Computed values

vdW-DF2 predicts that NH$_{2}$ adsorbed on the clean Au(111) surface (undissociated, 0.86 molecules/nm²) (remark: may include a relaxation of the slab itself; the real surface's reconstruction is left out) has a d$_{min}$(N_ads-Au_surf) of 2.24 Å.